When Ti$_{3}$Co$_{2}$Cu$_{3}$ (space group P-62m) is calculated with PET-OMat-S (machine-learned potential), the formation energy is -0.21 eV per atom.

When Mg$_{2}$Zn$_{3}$Se$_{5}$ (space group R3m) is calculated with DFT-LDA, the formation energy is -0.88 eV per atom.

When TiNbZn$_{2}$ (space group P4/mmm) is calculated with RPA@r2SCAN, the formation energy is -0.15 eV per atom.

When NbNi$_{2}$In (space group Fm-3m) is calculated with r2SCAN meta-GGA, the formation energy is -0.20 eV per atom.

We ran MACE-MPA-0+D3(BJ) (machine-learned potential) on Ba$_{2}$CaSeO$_{6}$ (space group Fm-3m) and found that its formation energy is -2.42 eV per atom.

When Y$_{2}$SiSe (space group R-3m) is calculated with HSE06 hybrid DFT (remark: doubtful: it includes the strain energy of another functional's geometry), the formation energy is -1.51 eV per atom.

We ran DFT-LDA on Po$_{3}$TeCl$_{4}$ (space group Cm) (remark: doubtful: it relaxed to a cell whose proportions differ from the given one's by over 8%) and found that its formation energy is -0.52 eV per atom.

We ran optB88-vdW on BaSrPtI (space group P2$_{1}$/m) (remark: doubtful: it includes the strain energy of another functional's geometry) and found that its formation energy is -1.35 eV per atom.

We ran HSE06 hybrid DFT on TiNbMo2O6 (space group R3) (remark: doubtful: it includes the strain energy of another functional's geometry) and found that its formation energy is -2.19 eV per atom.

We ran HSE06 hybrid DFT on Ti$_{2}$PdB$_{2}$ (space group Cmmm) and found that its formation energy is -0.92 eV per atom.

When W2Mo3N5 (space group P-6m2) is calculated with PET-MAD-S 1.6 (machine-learned potential), the formation energy is -0.35 eV per atom.

When In$_{2}$Ga$_{3}$Al$_{2}$As$_{7}$ (space group R3m) is calculated with DFT (PBEsol), the formation energy is -0.29 eV per atom.

We ran r2SCAN meta-GGA on SbTeSe (space group C2/m) and found that its formation energy is -0.15 eV per atom.

We ran SCAN on SiZr2TiO8 (space group Cmm2) (remark: doubtful: it includes the strain energy of another functional's geometry) and found that its formation energy is -3.38 eV per atom.

When CaAuZn$_{2}$Sn (space group I4mm) is calculated with SG4, the formation energy is -0.40 eV per atom.

We ran SevenNet-l3i5+D3(BJ) (machine-learned potential) on RbN3 (space group P4/mmm) and found that its formation energy is -0.27 eV per atom. Experimentally, RbN3 (I4/mcm) has a formation enthalpy of -0.29 kJ/mol.